MnPtPdNi5 [P4/mmm] was studied in GGA-PBEsol, where its calculated E_gap equals 0.00 eV.
The Ta_Ti defect in Ti-In compound Ti2In3 [P4/m, tetragonal] (substitution level 1/12) was studied in r²SCAN, where its substitutional energy equals 0.92 eV.
Within HSE06, a neutral P vacancy (site 2 of 2) in Ta5As2P3 [P-6m2] (30-atom cell) is found to have a density of states within about 0.4 eV of the Fermi energy of 0.237 states/eV per atom.
The Pd_Sc^{0} defect in Sc-Pd-Ni compound ScPd2Ni [P4/mmm, tetragonal] (cell size N_atoms = 32) was studied in r²SCAN (remark: doubtful), where its net spin magnetization integrated over the cell equals 4.693 μB.
Within GGA-PBEsol, AlInPAs [Pmm2, orthorhombic] is found to have an atomic volume of 24.1 Å3/atom.
Ti substituting for Ca in CaMg2La [Fm-3m] (1 in 8) was studied in r²SCAN, where its substitutional energy equals 1.15 eV.
Within GGA-PBEsol, the (101) surface of Fe8N [I4/mmm] (4.1 Å film) is found to have a calculated E_gap of 0.00 eV.
Within GGA-PBEsol, the V_P^{0} defect in In4N3P [P3m1, trigonal] (relative to the pure elements, supercell of 32 atoms) is found to have a defect formation energy of 0.27 eV.
Within optB88-vdW, the Ta-Nb compound Ta5Nb4 [Fmmm, orthorhombic] (remark: doubtful: it includes the strain energy of another functional's geometry) is found to have a formation energy from the elements of 0.00 eV per atom.
Pb3BaSeS3 [I4/mmm, tetragonal] was studied in r²SCAN (remark: doubtful: the cell and its end members may not have kept one structure), where its ΔH_mix relative to BaPb3S4 (P4/mmm) and BaPb3Se4 (P4/mmm) equals 1.295 meV/atom.
Within GGA-PBEsol, the Fe-Ru-Mg-Ga compound Fe2Ru4MgGa [P4/mmm, tetragonal] is found to have a magnetic moment per atom of 0.67 μB/atom.
The Si_Ge defect in Bi2Ge3O9 [P63/m, hexagonal] (substitution level 1/6) was studied in r²SCAN, where its substitutional energy equals -3.68 eV.
Within LDA, the Ge_Si defect (site 1 of 4) in TiNi3Si8 (titanium nickel silicide) [R-3m, rhombohedral] (4.17% Ge-doped) is found to have a density of states within about 0.4 eV of the Fermi energy of 0.397 states/eV per atom.
Within HSE06, the Na_Al defect in NiAs-type aluminium arsenide [P63/mmc, hexagonal] (substitution level 1/18) (remark: doubtful: it includes the strain energy of another functional's geometry) is found to have a substitutional energy of 1.42 eV.
Al4CdSbP3Se [Pm, monoclinic] was studied in PET-OMAD-S (machine-learned potential), where its Hill shear modulus equals 31.30 GPa, its VRH-averaged elastic modulus E equals 81.37 GPa, its highest Γ-point phonon frequency of the simulation cell equals 434.0 cm⁻¹, its νH equals 0.300, its isotropic aggregate VP equals 5.461 km s⁻¹ and its S-wave velocity of the polycrystalline material equals 2.919 km s⁻¹.
Within HSE06, the (101) surface of Nb3Si2 (niobium silicide) [P4/mbm, tetragonal] (9.3 Å thick film) (remark: doubtful: it includes the strain energy of another functional's geometry) is found to have a surface formation energy of 2.70 J/m^2.
A (010) surface slab of Pt-In compound Pt5In (around 12 angstroms thick, outermost platinum swapped out for silver) was studied in HISS, where its density of states within about 0.2 eV of the Fermi energy equals 0.414 states/eV per atom.
When SrO2 (I4/mmm) is measured, the formation enthalpy is -640 kJ/mol, or -2.21 eV/atom (298 K). strontium dioxide [Cmcm, orthorhombic] was studied in LDA (remark: doubtful: it includes the strain energy of another functional's geometry), where its formation energy from the elements equals -2.24 eV per atom.
The O_i^{0} defect in LiCaGaF6 (lithium calcium gallium fluoride) [P312, trigonal] (cell size N_atoms = 27) was studied in LAK, where its calculated largest energy gap near the Fermi level equals 5.274 eV and its calculated E_LUMO − E_HOMO equals 5.274 eV.
The Hg_Sb defect in SnSb2Te4 [R-3m, rhombohedral] (substitution level 1/8) was studied in HSE06, where its calculated largest energy gap near the Fermi level equals 0.611 eV and its calculated E_LUMO − E_HOMO equals 0.000 eV.
the Zr-Ru-Al compound ZrRuAl [Cmcm, orthorhombic] was studied in r²SCAN, where its a-axis length equals 4.102 angstrom, its lattice parameter b equals 9.332 angstrom, its c-axis lattice parameter equals 5.372 angstrom, its density ρ equals 7.082 g/cc, its average nearest-neighbour interatomic distance equals 2.645 angstrom and its minimum nearest-neighbour distance equals 2.593 angstrom.
Within HSE06, GaAlSb2 (gallium aluminum antimonide) [Pmm2, orthorhombic] is found to have a calculated largest energy gap near the Fermi level of 1.246 eV and a calculated E_LUMO − E_HOMO of 1.246 eV.
Within HISS, V substituting for Mo in Hf2MoO6 [P-1] (1 in 4) is found to have a calculated E_LUMO − E_HOMO of 1.948 eV, a net spin magnetization integrated over the cell of 7 μB and a maximum site-projected spin moment of 1.919 μB.
Within r²SCAN+D3(BJ)-ATM, La5Ge2Te [Fmmm, orthorhombic] is found to have a density of states within about 0.4 eV of the Fermi energy of 1.070 states/eV per atom.